Simulation summary

| compound | symmetry | method | remark | ΔE_mix vs. P63/mmc PdTe and P63/mmc PdS [meV/atom] |
|---|---|---|---|---|
| Pd₆S₅Te | #155 | PBEsol | doubtful: the cell and its end members may not have kept one structure | 30.17 |